[r2SCAN meta-GGA] 3C-SiC:Mg (F-43m, [Mg] = 3.0×10²¹ cm⁻³, 6.25% of C sites), ordered doping, neutral 3m-symmetry centers, lattice parameters constrained to undoped r2SCAN values, excluding spin-orbit coupling (remark: not checked against measurements; another form is close in energy, and other methods may prefer it): shift on doping of the fourth-lowest level into which the valence band edge splits = 1.817 eV, spectral weight of the fourth-lowest level into which the valence band edge splits = 10 %
[rev-vdW-DF2] CHOH adsorbed on Mo(321) precovered with 2.4 (Cp) per nm², 1.67 nm² cell (remark: this method missed its lab check on clean surfaces; the layer has a lower arrangement that the search missed; the clean surface's cell may differ in width): change in adsorption energy from the clean surface (positive if weaker) = 0.02 eV